Computed values

Within r²SCAN, a Zn atom (bonded to 4 O; 2.39 Å from the defect) at interstitial H (charge +1; as a hydroxyl; nearest metals Zn at 2.4 Å, Zn at 2.5 Å, Zn at 2.6 Å, Zn at 2.6 Å and Ga at 2.8 Å) in Ga-Zn-O in the amorphous phase (Ga:Zn at. ratio 1:5) (remark: such values missed their lab check; a learned potential made the glass; the sign means little, as η is near 1) is found to have a ⁶⁷Zn quadrupole coupling constant (C_Q) of -14.9 MHz and a quadrupole asymmetry parameter η of 0.98.
Within r²SCAN, a Zn atom (bonded to 4 O; to 5 O without the defect; 3.42 Å from the defect) at an O vacancy holding two H (charge 0; as one H on metal and a hydroxyl; the missing O was bonded to 3 In; nearest metals In at 2.0 Å, In at 2.2 Å, In at 2.3 Å, Zn at 3.0 Å and In at 3.2 Å) in InGaZnO4 with an amorphous structure (remark: such values missed their lab check; a learned potential made the glass; includes a lasting rearrangement of the glass) is found to have a ⁶⁷Zn quadrupole coupling constant (C_Q) of -32.4 MHz and a quadrupole asymmetry parameter η of 0.60.
A Zn atom (bonded to 4 O; 3.90 Å from the defect) at interstitial H (charge +1; as a hydroxyl; nearest metals Zn at 2.4 Å, Zn at 2.5 Å, Zn at 2.6 Å, In at 2.7 Å and Zn at 3.0 Å) in amorphous In-Zn oxide (In:Zn = 1:2) was studied in LAK on r²SCAN geometries (remark: such values missed their lab check; a learned potential made the glass), where its ⁶⁷Zn quadrupole coupling constant (C_Q) equals 16.6 MHz.
Within r²SCAN, a Zn atom (bonded to 4 O and 1 H; to 4 O without the defect; 1.77 Å from the defect) at an O vacancy with one H 2.5 Å away (charge -1; as H on metal; the missing O was bonded to 1 Ga and 2 Zn; the metals nearest to the vacant site are Ga at 1.6 Å, Zn at 1.7 Å, Zn at 2.2 Å, Ga at 2.9 Å and Ga at 3.3 Å) in Ga-Zn-O in the amorphous phase (Ga:Zn at. ratio 1:1) (remark: such values missed their lab check; a learned potential made the glass; metals trap two of the electrons) is found to have a ⁶⁷Zn quadrupole coupling constant (C_Q) of 7.2 MHz and a quadrupole asymmetry parameter η of 0.89.
A Zn atom (bonded to 4 O at 1.92 to 2.11 Å) in amorphous In-Ga-Zn oxide (In:Ga:Zn = 2:3:1) (defect-free, quenched sample 8) was studied in LAK on r²SCAN geometries (remark: such values missed their lab check; a learned potential made the glass), where its ⁶⁷Zn quadrupole coupling constant (C_Q) equals -23.5 MHz.
Within LAK on r²SCAN geometries, a Zn atom (bonded to 4 O; 3.36 Å from the defect) at an O vacancy with one H 3.4 Å away (charge +1; as H on metal; the missing O was bonded to 2 Ga and 1 Zn; the metals nearest to the vacant site are Ga at 1.7 Å, Ga at 2.0 Å, Zn at 2.1 Å, Ga at 3.3 Å and Zn at 3.4 Å) in amorphous Ga-Zn oxide (Ga:Zn = 2:1) (remark: such values missed their lab check; a learned potential made the glass) is found to have a ⁶⁷Zn quadrupole coupling constant (C_Q) of -26.7 MHz.
Within r²SCAN with semicore states, a Zn atom (bonded to 4 O at 1.91 to 2.06 Å) (the 2nd highest in coupling of 3 such) in Ga-Zn-O in the amorphous phase (Ga:Zn at. ratio 1:2) (sample 4, generated by quenching, no defect introduced) (remark: such values missed their lab check; a learned potential made the glass) is found to have a ⁶⁷Zn quadrupole coupling constant (C_Q) of -14.4 MHz.
Within HSE06 on r²SCAN geometries, a Zn atom (bonded to 4 O; 2.29 Å from the defect) at an O vacancy with one H 3.3 Å away (charge -1; as H on metal; the missing O was bonded to 3 In and 1 Zn; the metals nearest to the vacant site are In at 1.7 Å, In at 2.1 Å, In at 2.5 Å, In at 2.7 Å and Zn at 3.7 Å) in amorphous In-Ga-Zn-O (In:Ga:Zn = 3:1:2) (remark: such values missed their lab check; a learned potential made the glass; it may ionize in a larger cell; metals trap two of the electrons, and in HSE06 such forms are almost never as stable as charge +1) is found to have a ⁶⁷Zn quadrupole coupling constant (C_Q) of -23.2 MHz.
Within LAK on r²SCAN geometries, a Zn atom (bonded to 4 O; 3.76 Å from the defect) at an O vacancy (charge 0; the missing O was bonded to 4 Zn; nearest metals Zn at 1.6 Å, Zn at 1.9 Å, Zn at 1.9 Å, Zn at 3.0 Å and In at 3.6 Å) in amorphous In-Ga-Zn-O (In:Ga:Zn = 1:1:4) (remark: such values missed their lab check; a learned potential made the glass) is found to have a ⁶⁷Zn quadrupole coupling constant (C_Q) of 38.5 MHz.
A Zn atom (bonded to 4 O; 2.10 Å from the defect) at an O vacancy (charge +2; the missing O was bonded to 2 In and 1 Zn; nearest metals Zn at 2.1 Å, In at 2.4 Å, In at 2.8 Å, Zn at 3.1 Å and Zn at 3.1 Å) in amorphous In-Ga-Zn-O (In:Ga:Zn = 2:1:3) was studied in HSE06 on r²SCAN geometries (remark: such values missed their lab check; a learned potential made the glass; includes a lasting rearrangement of the glass), where its ⁶⁷Zn quadrupole coupling constant (C_Q) equals -14.5 MHz.
Within LAK on r²SCAN geometries, a Zn atom (bonded to 4 O; 3.39 Å from the defect) at an O vacancy holding two H (charge 0; as two H on metals; the missing O was bonded to 1 In, 1 Ga and 2 Zn; nearest metals In at 2.1 Å, Zn at 2.1 Å, Zn at 2.1 Å, Ga at 2.5 Å and Zn at 3.4 Å) in amorphous In-Ga-Zn-O (In:Ga:Zn = 1:1:2) (remark: such values missed their lab check; a learned potential made the glass) is found to have a ⁶⁷Zn quadrupole coupling constant (C_Q) of -27.6 MHz.
Within LAK on r²SCAN geometries, a Zn atom (bonded to 4 O; 3.70 Å from the defect) at an O vacancy with one H 2.5 Å away (charge -1; as H on metal; the missing O was bonded to 1 Ga and 2 Zn; the metals nearest to the vacant site are Zn at 1.3 Å, Ga at 1.7 Å, Ga at 2.8 Å, Zn at 2.9 Å and Zn at 3.4 Å) in amorphous In-Ga-Zn-O (In:Ga:Zn = 1:3:6) (remark: such values missed their lab check; a learned potential made the glass; metals trap two of the electrons, and in HSE06 such forms are almost never as stable as charge +1) is found to have a ⁶⁷Zn quadrupole coupling constant (C_Q) of 32.3 MHz.